DFT results

| Compound | Space group | Method | Remark | Formation energy [eV per atom] |
|---|---|---|---|---|
| Ti2RuAl5 | Cmmm | MS2 | doubtful: it includes the strain energy of another functional's geometry | -0.47 |
| Y2C | P63/mmc | MACE-MPA-0 (machine-learned potential) | - | -0.30 |
| TiRhZn | P4mm | PET-OMat-S (machine-learned potential) | - | -0.52 |
| Y4LiZn | P4/mmm | LDA | - | -0.07 |